Simulation summary

Within HSE06 on r2SCAN geometries, an O atom (bonded to 1 In, 1 Ga and 1 Zn at 1.84 to 2.12 Å) in a-InGaZnO₄ (cooling rate 3 K/ps) (quenched, defect-free, sample ID 7) (remark: such values missed their lab check; a learned potential made the glass; the sign means little, as η is near 1) is found to have a ¹⁷O NMR quadrupolar coupling parameter C_Q of -3.74 MHz.